First-principles data

compound	symmetry	system	theory	remark	isotropic hyperfine interaction with the ²⁹Si nucleus [MHz]	anisotropic HF interaction constant b for ²⁹Si (defined by A∥ = a + 2b) [MHz]
diamond cubic silicon	Fd3̄m	Sc at an interstitial site, charge +2, spin 1/2, about C3v symmetry, nucleus: Si with 4 Si at 2.36 Å, 4.53 Å from the atom with the most spin, mean of 3 alike	HSE06	the isotropic part lacks core polarization	-18.6	-0.47
α-quartz SiO2	P3221	C on Si's site next to Ga on Si's site, charge 0, spin 1/2, about C1 symmetry, nucleus: Si with 4 O at 1.61 to 1.62 Å, 3.52 Å from the atom with the most spin	HSE06	the isotropic part lacks core polarization	1.72	-0.42
4H-silicon carbide	P6₃mc	Co atom occupying a Si lattice site, 4H polytype, charge -2, spin 3/2, on the hexagonal site of Si, about C3v symmetry, nucleus: Si with 4 C at 1.82 to 1.91 Å, 3.07 Å from the atom with the most spin, mean of 6 alike	r2SCAN on HSE06 geometries	the isotropic part lacks core polarization	-2.89	-0.35
β-silicon nitride	P6₃/m	Zn atom occupying a Si lattice site, charge 0, spin 1, about Cs symmetry, nucleus: Si with 4 N at 1.72 to 1.73 Å, 4.1 Å from the atom with the most spin, mean of 2 alike	DD-PBE0 on HSE06 geometries	the isotropic part lacks core polarization	13.6	0.18